{"compound": "CsHAs2MoO9", "space_group": "P21/c, #14", "method": "HSE06", "calculated min. direct gap [eV]": 5.025, "arithmetic mean of the Voigt and Reuss shear moduli [GPa]": 9.61, "Young's modulus (Voigt–Reuss–Hill average) [GPa]": 23.82, "VRH Poisson's ratio": 0.239, "vL (polycrystal) [km/s]": 2.805, "aggregate shear-wave velocity VS [km/s]": 1.642}
{"compound": "C8H8Br4", "space_group": "P21/c", "system": "at 1 GPa", "method": "PET-OMat-S+D3(BJ) (machine-learned potential)", "remark": "without LO-TO splitting", "highest phonon wavenumber at q = 0 (without LO–TO splitting) [cm-1]": 3062}
{"compound": "Ni2PtAl3", "space_group": "Cmmm, #65", "method": "r²SCAN", "E_f [eV/atom]": -0.77}
{"compound": "SrTa2Sb2O11", "space_group": "Cm", "method": "PBEsol", "mean atomic volume [Å³ per atom]": 15.5}
{"compound": "Ta2WN3", "space_group": "P3, #143", "system": "-1.5% biaxial strain in the (0001) plane", "method": "PBEsol", "average DOS within approximately ±0.4 eV of the Fermi level [states/eV per atom]": 0.414, "strain energy [meV/atom]": 10.48, "mean in-plane stress σ∥ (positive = tensile) [GPa]": -9.915}
{"compound": "Ru5CoNi2", "space_group": "I4/mmm, #139", "system": "at 16 GPa", "method": "LDA (VWN)", "net spin moment [Bohr magnetons per atom]": 0.18}
{"compound": "RhAg2Cu2Al5", "space_group": "Cm", "method": "HSE03", "mean atomic volume [Å³ per atom]": 15.6}
{"compound": "TiSi2O6", "space_group": "C2", "system": "+1.8% shear strain between [001] and [010]", "method": "PBEsol", "directionally averaged hole effective mass (harmonic mean) [m0]": 2.657, "strain energy [meV/atom]": 0.315, "σ_shear [GPa]": 0.376}
{"compound": "MgSc2O", "space_group": "R-3m", "method": "BLYP", "E_f [eV/atom]": -1.53}
{"compound": "CdHg2ZnTe4", "space_group": "R3m, #160", "method": "PBEsol", "E_f [eV/atom]": -0.25}
{"compound": "ScTiZr6", "space_group": "P-6m2", "method": "HSE06", "calculated band gap Eg [eV]": 0.00}
{"compound": "ZrTi2Se6", "space_group": "P-31m, #162", "system": "on the lattice of ZrSn2Se6", "method": "HSE06+D3(BJ)", "calculated min. direct gap [eV]": 1.120}